Relaxed structures from a DFT study of interstitial Ni at the perfect basal screw dislocation in GaN (P63mc)

They can include metastable forms and reference structures, such as a clean host or a free molecule. Learned potentials proposed many of the starting structures, and made any amorphous part.

The defect in the perfect supercell (Ga288N288Ni, charge +1, net moment 1 μB), relaxed in r2SCAN:
577
Lattice="16.5425 -15.5511 0 16.5425 15.5511 0 0 0 12.7345" pbc="T T T"
Ga 17.513 -12.841 1.421
N 15.575 -13.615 1.562
N 11.945 -11.011 1.588
N 17.472 -10.954 1.57
Ga 21.151 -10.364 1.585
Ga 15.613 -10.347 1.58
N 10.111 -8.42 1.589
N 15.625 -8.408 1.589
N 21.14 -8.416 1.588
Ga 11.944 -7.771 1.585
Ga 17.466 -7.768 1.588
Ga 22.982 -7.778 1.589
N 6.441 -5.833 1.589
N 11.951 -5.823 1.588
N 17.464 -5.822 1.589
N 22.977 -5.827 1.589
Ga 10.112 -5.187 1.589
Ga 15.626 -5.181 1.589
Ga 21.141 -5.183 1.59
Ga 26.65 -5.194 1.589
N 4.607 -3.248 1.583
N 10.115 -3.236 1.589
N 15.626 -3.232 1.589
N 21.138 -3.233 1.589
N 26.648 -3.239 1.589
Ga 6.445 -2.604 1.587
Ga 11.952 -2.595 1.589
Ga 17.464 -2.592 1.589
Ga 22.976 -2.597 1.589
Ga 28.484 -2.607 1.588
N 0.927 -0.674 1.576
N 6.448 -0.649 1.587
N 11.954 -0.644 1.589
N 17.464 -0.642 1.589
N 22.975 -0.645 1.589
N 28.483 -0.65 1.586
Ga 32.142 -0.078 1.566
Ga 4.617 -0.015 1.582
Ga 10.117 -0.007 1.589
Ga 15.627 -0.003 1.589
Ga 21.137 -0.005 1.589
Ga 26.642 -0.011 1.587
N 4.617 1.943 1.579
N 10.116 1.946 1.589
N 15.626 1.949 1.589
N 21.137 1.948 1.589
N 26.635 1.943 1.586
Ga 6.459 2.585 1.584
Ga 11.954 2.585 1.589
Ga 17.464 2.587 1.589
Ga 22.972 2.585 1.589
Ga 28.457 2.588 1.575
N 6.439 4.538 1.589
N 11.951 4.538 1.589
N 17.464 4.54 1.589
N 22.978 4.538 1.589
Ga 10.114 5.176 1.589
Ga 15.626 5.176 1.589
Ga 21.139 5.176 1.589
Ga 26.643 5.181 1.587
N 10.11 7.129 1.589
N 15.626 7.13 1.589
N 21.142 7.129 1.589
Ga 11.948 7.764 1.589
Ga 17.465 7.763 1.589
Ga 22.98 7.766 1.589
N 11.945 9.717 1.588
N 17.465 9.719 1.588
Ga 15.623 10.346 1.588
Ga 21.146 10.349 1.586
N 15.622 12.304 1.586
Ga 17.466 12.917 1.581
Ni 16.67 -13.959 3.18
N 18.496 -13.647 3.182
Ga 14.562 -12.877 3.182
N 14.69 -10.971 3.181
N 20.229 -11.01 3.181
Ga 18.402 -10.354 3.181
Ga 12.836 -10.342 3.181
N 12.863 -8.404 3.181
N 18.385 -8.413 3.181
N 23.896 -8.421 3.181
Ga 9.192 -7.78 3.181
Ga 14.703 -7.767 3.181
Ga 20.226 -7.771 3.181
N 9.196 -5.829 3.181
N 14.707 -5.821 3.181
N 20.221 -5.824 3.181
N 25.733 -5.83 3.181
Ga 7.358 -5.193 3.181
Ga 12.868 -5.183 3.181
Ga 18.384 -5.181 3.181
Ga 23.896 -5.189 3.181
N 7.359 -3.24 3.181
N 12.87 -3.233 3.181
N 18.382 -3.232 3.181
N 23.893 -3.237 3.181
N 29.399 -3.249 3.181
Ga 3.701 -2.635 3.181
Ga 9.197 -2.599 3.181
Ga 14.708 -2.593 3.181
Ga 20.22 -2.593 3.181
Ga 25.73 -2.601 3.181
N 3.725 -0.681 3.181
N 31.225 -0.675 3.181
N 9.199 -0.646 3.181
N 14.709 -0.642 3.181
N 20.22 -0.642 3.181
N 25.73 -0.647 3.181
Ga 1.903 -0.117 3.182
Ga 7.364 -0.01 3.181
Ga 12.872 -0.005 3.181
Ga 18.382 -0.003 3.181
Ga 23.89 -0.007 3.181
Ga 29.392 -0.022 3.181
N 7.362 1.945 3.181
N 12.871 1.948 3.181
N 18.382 1.949 3.181
N 23.89 1.946 3.181
N 29.356 1.94 3.181
Ga 3.75 2.595 3.182
Ga 9.202 2.584 3.181
Ga 14.709 2.586 3.181
Ga 20.218 2.586 3.181
Ga 25.722 2.585 3.181
N 9.194 4.537 3.181
N 14.707 4.539 3.181
N 20.221 4.539 3.181
N 25.734 4.538 3.181
Ga 7.36 5.179 3.181
Ga 12.87 5.175 3.181
Ga 18.383 5.176 3.181
Ga 23.893 5.176 3.181
N 12.867 7.129 3.181
N 18.384 7.13 3.181
N 23.899 7.129 3.181
Ga 9.193 7.768 3.181
Ga 14.706 7.763 3.181
Ga 20.223 7.764 3.181
N 14.704 9.718 3.181
N 20.226 9.719 3.181
Ga 12.861 10.348 3.181
Ga 18.387 10.347 3.181
N 18.39 12.307 3.181
Ga 14.694 12.919 3.181
N 15.577 -13.615 4.798
N 11.945 -11.011 4.774
N 17.472 -10.954 4.792
Ga 21.151 -10.364 4.777
Ga 15.613 -10.347 4.782
N 10.112 -8.42 4.774
N 15.625 -8.408 4.773
N 21.14 -8.416 4.774
Ga 11.944 -7.771 4.777
Ga 17.466 -7.768 4.774
Ga 22.982 -7.778 4.773
N 6.441 -5.833 4.774
N 11.951 -5.823 4.774
N 17.464 -5.822 4.773
N 22.977 -5.827 4.773
Ga 10.112 -5.187 4.773
Ga 15.626 -5.181 4.774
Ga 21.141 -5.183 4.773
Ga 26.65 -5.194 4.773
N 4.607 -3.248 4.78
N 10.115 -3.236 4.773
N 15.626 -3.232 4.773
N 21.138 -3.233 4.773
N 26.648 -3.239 4.774
Ga 6.445 -2.604 4.775
Ga 11.952 -2.595 4.773
Ga 17.464 -2.592 4.773
Ga 22.976 -2.597 4.773
Ga 28.484 -2.607 4.774
N 0.927 -0.675 4.787
N 6.448 -0.649 4.776
N 11.954 -0.644 4.773
N 17.464 -0.642 4.773
N 22.975 -0.645 4.773
N 28.483 -0.649 4.776
Ga 32.143 -0.077 4.795
Ga 4.618 -0.015 4.781
Ga 10.117 -0.007 4.773
Ga 15.627 -0.003 4.773
Ga 21.137 -0.005 4.773
Ga 26.642 -0.011 4.775
N 4.618 1.942 4.784
N 10.116 1.946 4.773
N 15.626 1.949 4.773
N 21.137 1.948 4.773
N 26.635 1.943 4.776
Ga 6.459 2.585 4.778
Ga 11.954 2.585 4.773
Ga 17.464 2.587 4.773
Ga 22.972 2.585 4.773
Ga 28.457 2.588 4.787
N 6.439 4.538 4.774
N 11.951 4.538 4.773
N 17.464 4.54 4.773
N 22.978 4.538 4.773
Ga 10.114 5.176 4.773
Ga 15.626 5.176 4.773
Ga 21.139 5.176 4.773
Ga 26.643 5.181 4.775
N 10.11 7.129 4.773
N 15.626 7.13 4.773
N 21.142 7.129 4.773
Ga 11.948 7.764 4.774
Ga 17.465 7.763 4.773
Ga 22.98 7.766 4.773
N 11.945 9.717 4.774
N 17.465 9.719 4.774
Ga 15.623 10.346 4.774
Ga 21.146 10.349 4.777
N 15.622 12.304 4.776
Ga 17.466 12.916 4.781
Ga 17.513 -12.842 4.941
N 18.411 -13.61 6.412
Ga 14.67 -12.957 6.396
N 14.704 -11.011 6.365
N 20.225 -11.009 6.367
Ga 12.859 -10.366 6.367
Ga 18.404 -10.33 6.395
N 12.869 -8.418 6.364
N 18.387 -8.397 6.371
N 23.896 -8.42 6.365
Ga 9.191 -7.781 6.366
Ga 14.704 -7.77 6.368
Ga 20.23 -7.766 6.367
N 9.196 -5.829 6.365
N 14.708 -5.823 6.365
N 20.222 -5.82 6.365
N 25.732 -5.83 6.365
Ga 7.358 -5.193 6.366
Ga 12.869 -5.183 6.366
Ga 18.384 -5.182 6.365
Ga 23.896 -5.189 6.365
N 7.361 -3.24 6.367
N 12.871 -3.234 6.365
N 18.382 -3.232 6.365
N 23.893 -3.237 6.365
N 29.404 -3.244 6.366
Ga 3.685 -2.608 6.367
Ga 9.198 -2.599 6.366
Ga 14.708 -2.593 6.365
Ga 20.22 -2.594 6.365
Ga 25.73 -2.601 6.366
N 31.235 -0.664 6.382
N 3.684 -0.648 6.365
N 9.2 -0.646 6.366
N 14.709 -0.642 6.364
N 20.219 -0.643 6.365
N 25.729 -0.648 6.366
Ga 1.847 -0.024 6.371
Ga 7.366 -0.01 6.368
Ga 12.872 -0.005 6.365
Ga 18.382 -0.003 6.364
Ga 23.89 -0.007 6.365
Ga 29.396 -0.015 6.369
N 7.365 1.944 6.369
N 12.871 1.948 6.364
N 18.382 1.949 6.364
N 23.889 1.946 6.366
N 29.394 1.943 6.369
Ga 3.713 2.59 6.378
Ga 9.203 2.585 6.367
Ga 14.709 2.586 6.364
Ga 20.218 2.586 6.365
Ga 25.721 2.585 6.369
N 9.195 4.538 6.365
N 14.707 4.539 6.364
N 20.221 4.539 6.365
N 25.733 4.537 6.366
Ga 7.361 5.179 6.366
Ga 12.87 5.176 6.365
Ga 18.383 5.175 6.365
Ga 23.893 5.177 6.366
N 12.868 7.129 6.365
N 18.384 7.129 6.365
N 23.898 7.129 6.366
Ga 9.193 7.768 6.365
Ga 14.706 7.763 6.366
Ga 20.223 7.763 6.366
N 14.704 9.718 6.367
N 20.224 9.716 6.367
Ga 18.387 10.348 6.369
Ga 12.864 10.352 6.365
N 18.389 12.303 6.372
Ga 14.698 12.928 6.373
N 15.626 -13.607 7.956
Ga 17.463 -12.961 7.986
N 11.948 -11.014 7.957
N 17.464 -11.009 7.958
Ga 15.625 -10.365 7.96
Ga 21.151 -10.368 7.961
N 10.113 -8.421 7.957
N 15.627 -8.417 7.956
N 21.141 -8.418 7.957
Ga 11.948 -7.778 7.958
Ga 17.462 -7.765 7.962
Ga 22.982 -7.779 7.957
N 6.439 -5.83 7.957
N 11.952 -5.828 7.957
N 17.463 -5.819 7.958
N 22.977 -5.828 7.957
Ga 10.114 -5.189 7.957
Ga 15.625 -5.181 7.957
Ga 21.141 -5.183 7.958
Ga 26.651 -5.193 7.957
N 4.602 -3.239 7.958
N 10.116 -3.237 7.957
N 15.626 -3.232 7.957
N 21.138 -3.234 7.957
N 26.65 -3.239 7.957
Ga 6.442 -2.603 7.957
Ga 11.953 -2.596 7.957
Ga 17.464 -2.592 7.956
Ga 22.975 -2.597 7.957
Ga 28.485 -2.605 7.958
N 0.921 -0.649 7.958
N 6.441 -0.648 7.957
N 11.954 -0.644 7.957
N 17.464 -0.642 7.956
N 22.974 -0.645 7.957
N 28.485 -0.649 7.959
Ga 4.607 -0.012 7.959
Ga 10.118 -0.007 7.957
Ga 15.627 -0.003 7.956
Ga 21.136 -0.005 7.956
Ga 26.645 -0.01 7.958
Ga 32.167 -0.016 7.961
N 4.612 1.943 7.964
N 10.118 1.946 7.957
N 15.626 1.949 7.956
N 21.136 1.948 7.957
N 26.645 1.944 7.958
Ga 6.452 2.585 7.96
Ga 11.955 2.586 7.957
Ga 17.463 2.586 7.956
Ga 22.971 2.585 7.957
Ga 28.475 2.585 7.963
N 6.44 4.538 7.957
N 11.951 4.538 7.957
N 17.464 4.539 7.956
N 22.977 4.538 7.957
Ga 10.115 5.177 7.957
Ga 15.626 5.175 7.957
Ga 21.138 5.176 7.957
Ga 26.649 5.179 7.957
N 10.111 7.129 7.957
N 15.626 7.129 7.957
N 21.142 7.129 7.957
Ga 11.949 7.766 7.957
Ga 17.464 7.763 7.957
Ga 22.979 7.767 7.957
N 11.947 9.719 7.958
N 17.464 9.717 7.958
Ga 15.626 10.351 7.958
Ga 21.144 10.356 7.957
N 15.627 12.307 7.96
Ga 17.465 12.942 7.958
N 18.392 -13.611 9.548
Ga 14.696 -12.966 9.548
N 14.706 -11.014 9.548
N 20.222 -11.012 9.548
Ga 12.864 -10.371 9.548
Ga 18.389 -10.363 9.548
N 12.87 -8.421 9.548
N 18.384 -8.415 9.548
N 23.898 -8.421 9.548
Ga 9.192 -7.781 9.548
Ga 14.705 -7.775 9.548
Ga 20.224 -7.774 9.548
N 9.196 -5.83 9.548
N 14.708 -5.826 9.548
N 20.22 -5.825 9.548
N 25.733 -5.83 9.548
Ga 7.358 -5.192 9.548
Ga 12.869 -5.186 9.548
Ga 18.384 -5.179 9.548
Ga 23.896 -5.189 9.548
N 7.359 -3.239 9.548
N 12.871 -3.235 9.548
N 18.382 -3.231 9.548
N 23.893 -3.237 9.548
N 29.409 -3.24 9.548
Ga 3.683 -2.605 9.548
Ga 9.198 -2.599 9.548
Ga 14.708 -2.593 9.548
Ga 20.22 -2.593 9.548
Ga 25.73 -2.601 9.548
N 3.682 -0.648 9.549
N 9.198 -0.647 9.548
N 14.709 -0.642 9.548
N 20.219 -0.642 9.548
N 25.729 -0.647 9.548
N 31.246 -0.648 9.548
Ga 1.846 -0.017 9.549
Ga 7.363 -0.01 9.548
Ga 12.872 -0.004 9.548
Ga 18.381 -0.003 9.548
Ga 23.89 -0.007 9.548
Ga 29.404 -0.013 9.548
N 7.365 1.944 9.548
N 12.872 1.948 9.548
N 18.381 1.948 9.548
N 23.89 1.946 9.548
N 29.407 1.944 9.548
Ga 3.69 2.587 9.548
Ga 9.203 2.585 9.548
Ga 14.709 2.586 9.548
Ga 20.218 2.586 9.548
Ga 25.723 2.585 9.548
N 9.196 4.538 9.548
N 14.708 4.539 9.548
N 20.221 4.538 9.548
N 25.733 4.538 9.548
Ga 7.362 5.178 9.548
Ga 12.87 5.176 9.548
Ga 18.383 5.175 9.548
Ga 23.894 5.177 9.548
N 12.868 7.129 9.548
N 18.384 7.128 9.548
N 23.899 7.13 9.548
Ga 9.194 7.768 9.548
Ga 14.706 7.764 9.548
Ga 20.222 7.766 9.548
N 14.704 9.718 9.548
N 20.223 9.721 9.548
Ga 12.866 10.355 9.548
Ga 18.385 10.354 9.548
N 18.386 12.311 9.548
Ga 14.704 12.944 9.548
N 15.626 -13.607 11.14
Ga 17.463 -12.961 11.111
N 11.948 -11.014 11.139
N 17.464 -11.009 11.138
Ga 15.625 -10.365 11.136
Ga 21.151 -10.368 11.136
N 10.113 -8.421 11.14
N 15.627 -8.417 11.14
N 21.141 -8.418 11.139
Ga 11.948 -7.778 11.139
Ga 17.462 -7.765 11.135
Ga 22.982 -7.779 11.139
N 6.439 -5.83 11.14
N 11.952 -5.828 11.14
N 17.463 -5.819 11.139
N 22.977 -5.828 11.14
Ga 10.114 -5.189 11.14
Ga 15.625 -5.18 11.139
Ga 21.141 -5.183 11.139
Ga 26.651 -5.193 11.14
N 4.602 -3.239 11.139
N 10.116 -3.237 11.14
N 15.626 -3.232 11.14
N 21.138 -3.234 11.14
N 26.65 -3.239 11.139
Ga 6.442 -2.603 11.139
Ga 11.953 -2.596 11.139
Ga 17.464 -2.592 11.14
Ga 22.975 -2.597 11.14
Ga 28.485 -2.605 11.138
N 0.921 -0.649 11.139
N 6.441 -0.648 11.14
N 11.954 -0.644 11.14
N 17.464 -0.642 11.14
N 22.974 -0.645 11.14
N 28.484 -0.649 11.137
Ga 4.607 -0.012 11.137
Ga 10.118 -0.007 11.139
Ga 15.627 -0.003 11.14
Ga 21.136 -0.005 11.14
Ga 26.645 -0.01 11.138
Ga 32.167 -0.016 11.135
N 4.612 1.943 11.133
N 10.118 1.946 11.139
N 15.626 1.949 11.14
N 21.136 1.947 11.14
N 26.645 1.944 11.138
Ga 6.452 2.585 11.136
Ga 11.955 2.586 11.14
Ga 17.463 2.586 11.14
Ga 22.971 2.585 11.139
Ga 28.475 2.585 11.133
N 6.44 4.538 11.139
N 11.951 4.538 11.14
N 17.464 4.539 11.14
N 22.977 4.538 11.139
Ga 10.115 5.177 11.14
Ga 15.626 5.175 11.14
Ga 21.138 5.176 11.139
Ga 26.649 5.179 11.139
N 10.111 7.129 11.14
N 15.626 7.129 11.14
N 21.142 7.129 11.139
Ga 11.949 7.766 11.139
Ga 17.464 7.763 11.139
Ga 22.979 7.767 11.139
N 11.947 9.719 11.139
N 17.464 9.717 11.139
Ga 15.626 10.351 11.138
Ga 21.144 10.356 11.139
N 15.627 12.307 11.137
Ga 17.465 12.942 11.138
N 18.411 -13.61 12.685
Ga 14.669 -12.958 12.7
N 14.704 -11.011 12.731
N 20.225 -11.009 12.73
Ga 12.858 -10.366 12.729
Ga 18.404 -10.329 12.702
N 12.869 -8.418 12.732
N 18.387 -8.396 12.726
N 23.896 -8.42 12.732
Ga 9.191 -7.781 12.73
Ga 14.704 -7.769 12.728
Ga 20.23 -7.766 12.73
N 9.196 -5.829 12.731
N 14.708 -5.823 12.731
N 20.222 -5.82 12.732
N 25.732 -5.83 12.731
Ga 7.358 -5.193 12.731
Ga 12.869 -5.183 12.731
Ga 18.384 -5.182 12.731
Ga 23.896 -5.189 12.732
N 7.36 -3.239 12.73
N 12.871 -3.234 12.732
N 18.382 -3.232 12.732
N 23.893 -3.237 12.732
N 29.404 -3.244 12.731
Ga 3.685 -2.608 12.73
Ga 9.198 -2.599 12.731
Ga 14.708 -2.593 12.732
Ga 20.22 -2.594 12.732
Ga 25.73 -2.601 12.731
N 31.234 -0.665 12.714
N 3.684 -0.648 12.732
N 9.2 -0.646 12.731
N 14.709 -0.642 12.732
N 20.219 -0.643 12.732
N 25.729 -0.648 12.73
Ga 1.847 -0.023 12.726
Ga 7.366 -0.01 12.729
Ga 12.872 -0.005 12.732
Ga 18.382 -0.003 12.732
Ga 23.89 -0.007 12.731
Ga 29.396 -0.015 12.728
N 7.365 1.944 12.728
N 12.871 1.948 12.732
N 18.382 1.949 12.732
N 23.889 1.946 12.73
N 29.392 1.942 12.727
Ga 3.713 2.59 12.718
Ga 9.203 2.585 12.73
Ga 14.709 2.586 12.732
Ga 20.218 2.586 12.732
Ga 25.721 2.585 12.727
N 9.195 4.538 12.732
N 14.707 4.539 12.732
N 20.221 4.539 12.732
N 25.733 4.537 12.73
Ga 7.361 5.179 12.731
Ga 12.87 5.176 12.732
Ga 18.383 5.175 12.732
Ga 23.893 5.177 12.731
N 12.868 7.129 12.732
N 18.384 7.129 12.732
N 23.898 7.129 12.731
Ga 9.193 7.768 12.732
Ga 14.706 7.763 12.731
Ga 20.223 7.763 12.731
N 14.704 9.719 12.73
N 20.224 9.716 12.73
Ga 18.387 10.348 12.728
Ga 12.864 10.352 12.731
N 18.389 12.303 12.725
Ga 14.698 12.928 12.723
